First-principles data

Within r2SCAN+rVV10, an isolated slab with 4 metal-atom layers built from bulk P42/nmc Hf0.5Zr0.5O2 in the (110) orientation (Miller indices referred to a 3.6 × 3.6 × 5.2 Å cell, alternating Hf and Zr planes, 2 O each replaced by 2 F per surface per 26 Å² cell) (remark: not checked against measurements; the film left that phase as it relaxed, and what it became depends on the search) is found to have an avg. bond length of surface F (CN = 2) of 2.10 Å, an average Bader charge on surface F atoms bonded to 2 cations of -0.74 e, an avg. bond length of surface O (CN = 3) of 2.06 Å and an average Bader charge on surface O atoms bonded to 3 cations of -1.29 e. Within r2SCAN+rVV10, a slab model of the orthorhombic Pca21 ZrO2 (111) surface (free-standing, 5 cation layers) (polar c axis, 1 O replaced by N on the positive surface and 1 by F on the negative surface per 46 Å² cell) (remark: not checked against measurements) is found to have an average bond length d_avg of F coordinated to 2 metal atoms at the surface with negative polarization charge of 2.19 Å, a mean Bader charge on F atoms coordinated to 2 cations on the negatively poled surface of -0.79 e, an average bond length d_avg of O coordinated to 2 metal atoms at the surface with negative polarization charge of 2.00 Å, a mean Bader charge on O atoms coordinated to 2 cations on the negatively poled surface of -1.27 e, an average bond length d_avg of O coordinated to 3 metal atoms at the surface with negative polarization charge of 2.16 Å and a mean Bader charge on O atoms coordinated to 3 cations on the negatively poled surface of -1.33 e. a slab model of the orthorhombic Pca21 HfO2 (001) surface (free-standing, 4 cation layers) (polar axis ∥ c, 2 (O → 2 F)/26 Å² on each face, +/− faces defined by as-cut P) was studied in r2SCAN+rVV10 (remark: not checked against measurements; the film left that phase as it relaxed, and what it became depends on the search), where its average bond length d_avg of F coordinated to 2 metal atoms at the surface with negative polarization charge equals 2.10 Å, its mean Bader charge on F atoms coordinated to 2 cations on the negatively poled surface equals -0.74 e, its average bond length d_avg of O coordinated to 3 metal atoms at the surface with negative polarization charge equals 2.06 Å and its mean Bader charge on O atoms coordinated to 3 cations on the negatively poled surface equals -1.28 e.